First-principles data

compound & symmetry & theory & result \\
\hline
Cu5Ag3 & P4/mmm & r2SCAN & average interband ε₂ between 800 and 2500 nm 6.6 \\
Sr2MgIn4Al3 & P-4m2, #115 & r2SCAN & plasma energy ħω_p 3.92 eV; Fermi velocity v_F (rms) 8.58 ×10⁵ m/s; interconnect figure of merit ρλ 29.0 ×10⁻¹⁶ Ω m²; ω_p,min 1.96 eV; highest plasma frequency ω_p in any direction 4.59 eV; ρλ product along the best axis 21.7 ×10⁻¹⁶ Ω m² \\
Y3Pd4Sn4 & Immm, #71 & r2SCAN & principal EFG component V_zz at the Pd site -3.06 ×10²¹ V/m²; palladium electric field gradient (EFG) asymmetry parameter 0.33; size of the Pd NMR quadrupolar coupling C_Q 48.8 MHz; highest Pd NQR frequency 14.4 MHz \\
Sr5Al5Sb & P-6m2, #187 & r2SCAN & interband contribution to ε_2 at 0.5 eV 27; interband contribution to ε_2 at 0.75 eV 23; interband contribution to ε_2 at 1 eV 28; interband contribution to ε_2 at 1.25 eV 27; interband contribution to ε_2 at 1.5 eV 28; interband contribution to ε_2 at 2 eV 19 \\
Ba2Pb(OH)6 & R-3 & r2SCAN & r2SCAN-calculated gap in the absence of spin-orbit effects 3.26 eV \\
Hf2ZrC3 & Pnma, #62 & r2SCAN & R at λ = 450 nm 39 %; R at λ = 550 nm 43 %; R at λ = 633 nm 46 %; R at λ = 650 nm 46 % \\
LaAmBr4 & C2/c & r2SCAN+rVV10 & mean atomic volume 30.9 Å^3/atom \\
La6FeGa2 & P-62m, #189 & r2SCAN & mean net atomic charge of La from Bader analysis 0.85 e; mean net atomic charge of Fe from Bader analysis -1.59 e; mean net atomic charge of Ga from Bader analysis -1.76 e \\